DFT results

We ran r2SCAN on Sn6Ni7Zr6 in P3m1 and found that its formation enthalpy is -0.68 eV atom⁻¹.
We ran r2SCAN+rVV10 on Cd2Si2SbAs3 in C2 and found that its formation enthalpy is -0.12 eV atom⁻¹.
We ran HSE06 on Cu3BiPbO4 in P2/c and found that its formation enthalpy is -0.74 eV atom⁻¹.
We ran r2SCAN on Zr2RbS3 in P-3m1 and found that its formation enthalpy is -1.73 eV atom⁻¹.
We ran r2SCAN on Nb3Ba2TlO10 in Amm2 and found that its formation enthalpy is -2.90 eV atom⁻¹.
When Li8NbO6 in P-1 is calculated with r2SCAN, the formation enthalpy is -2.19 eV atom⁻¹.
We ran r2SCAN on Pd5CuAu3In in C2/m and found that its formation enthalpy is -0.24 eV atom⁻¹.
When Na2VP2O8 in P-3 is calculated with r2SCAN+U, the formation enthalpy is -2.50 eV atom⁻¹.
We ran r2SCAN+rVV10 on Zn4Co4La7LiNaB4 in I4mm and found that its formation enthalpy is -0.32 eV atom⁻¹.
When Ti2RbO4F in Pna2_1 is calculated with HSE06, the formation enthalpy is -3.05 eV atom⁻¹.
We ran r2SCAN on La3SbSe3 in R3c and found that its formation enthalpy is -2.10 eV atom⁻¹.
When K8H3O in R-3m is calculated with r2SCAN+rVV10, the formation enthalpy is -0.41 eV atom⁻¹.
When Sc2Zr3N6 in C2/m is calculated with r2SCAN, the formation enthalpy is -1.87 eV atom⁻¹.
We ran r2SCAN on VSc4C4Br in R-3m and found that its formation enthalpy is -0.78 eV atom⁻¹.
When Ti5Nb4Pt6B18 in R-3m is calculated with r2SCAN, the formation enthalpy is -0.79 eV atom⁻¹.
When TcSi22O48S in C2 is calculated with r2SCAN, the formation enthalpy is -2.80 eV atom⁻¹.